First-principles data

Calculations on the P-Sc pair (P(Si)–Sc(Si)) in 4H-silicon carbide (P63mc) (4H polytype, charge +1, spin 1/2, on the quasi-cubic site of Si and the quasi-cubic site of Si, about C1 symmetry, nucleus: Sc with 5 C at 2.09 to 2.93 Å, part of the defect, 2.15 Å from the atom with the most spin) with DD-PBE0 on HSE06 geometries (remark: transition-metal guests' couplings missed their lab check; rough, as it's sensitive to the k-mesh) yield an isotropic component of the ⁴⁵Sc hyperfine interaction of 7.92 MHz and a (A∥ − a_iso)/2 for the ⁴⁵Sc nucleus of 30.2 MHz.